Calculated properties

Crystal  Symmetry  Functional  Remark  Result
lithium osmate  R-3c  DFT (r2SCAN)  -  energy above the ground-state hull 7 meV atom⁻¹; cohesive energy per atom 5.15 eV per atom; mass per unit volume 8.25 g/cm^3; formation enthalpy with spin-orbit coupling -1.516 eV per atom
Y3MgN  Pm-3m  DFT (r2SCAN)  -  mean atomic volume 23.2 Å³ per atom
SrLa3MgAlO8  Amm2  DFT (r2SCAN)  -  Sr-site Vzz -4.32 ×10²¹ V/m²; Sr quadrupolar asymmetry parameter ηQ 0.18; absolute value of the nuclear quadrupole coupling constant of strontium 31.8 MHz; frequency of the uppermost Sr NQR line 5.29 MHz; Mg-site Vzz 2.32 ×10²¹ V/m²; Mg quadrupolar asymmetry parameter ηQ 0.03
La6SeS5  C2/m  r²SCAN+rVV10  metallic, and in good metals electrons carry most of the heat  B/G ratio 2.08; compressional wave velocity 4.92 km s⁻¹; transverse elastic wave velocity vt 2.66 km s⁻¹; average elastic wave velocity vm 2.97 km s⁻¹; characteristic Debye temperature Θ 300 K; lower limit of lattice thermal conductivity 0.65 W m-1 K-1
Hf3ZrPt4  Pm  DFT (r2SCAN)  -  optical absorption per unit volume of a small spherical particle in water between 400 and 700 nm 14 μm²/μm³; optical absorption per unit volume of a small spherical particle in water between 700 and 1350 nm 5.8 μm²/μm³
C2H8N4O4S2  P-1  r²SCAN+rVV10  -  density of states effective mass for electrons 2.3 mₑ; electron effective density of states (Nc) at 300 K 8.6e+19 cm⁻³; spacing of the two lowest CBs 0.42 eV; effective mass (holes) 5.0 mₑ; valence-band density-of-states effective mass 4.6 mₑ; effective density of states at the valence band edge at 300 K 2.5e+20 cm⁻³
SrAg2S2  I41/amd  DFT (r2SCAN)  -  B0 43 GPa
KCoNpN3  P-1  DFT (r2SCAN)  -  first-neighbor distance r(Co–N) 1.84 angstrom; first-neighbor distance r(Np–N) 2.01 angstrom; first-neighbor distance r(K–N) 2.95 angstrom